* Ni2Y6N (#14): r2SCAN elastic modulus c46 0.8 GPa
* BaPTe3 (P21/c): r2SCAN+rVV10 elastic modulus c44 16.7 GPa, elastic modulus c55 17.3 GPa, elastic modulus c66 7.5 GPa, elastic modulus c15 -5.9 GPa, elastic modulus c25 1.1 GPa, elastic modulus c35 3.7 GPa
* IrRh3La2 (#166): r2SCAN elastic modulus c11 230 GPa, elastic modulus c12 120 GPa, elastic modulus c13 113 GPa, elastic modulus c33 253 GPa, elastic modulus c44 45.4 GPa, elastic modulus c14 14.7 GPa
* Mn3N2 (R-3c): r2SCAN elastic modulus c11 180 GPa, elastic modulus c12 54.7 GPa, elastic modulus c13 67.8 GPa, elastic modulus c33 237 GPa, elastic modulus c44 75.1 GPa, elastic modulus c14 2.4 GPa
* InSbS (#12): r2SCAN+rVV10 elastic modulus c44 20.3 GPa, elastic modulus c55 7.8 GPa, elastic modulus c66 5.9 GPa, elastic modulus c15 -0.1 GPa, elastic modulus c25 5.1 GPa, elastic modulus c35 -3.8 GPa
* Au5Pd5Mn2 (#12): r2SCAN elastic modulus c44 68.6 GPa, elastic modulus c55 62.9 GPa, elastic modulus c66 68.6 GPa, elastic modulus c15 -0.2 GPa, elastic modulus c25 -1.6 GPa, elastic modulus c35 -1.1 GPa
* Rh2Ba5 (#15): r2SCAN elastic modulus c46 0.3 GPa
* GaYTe3 (#40): r2SCAN+rVV10 (remark: elastically unstable) elastic modulus c44 -6.1 GPa, elastic modulus c55 17.8 GPa, elastic modulus c66 11.0 GPa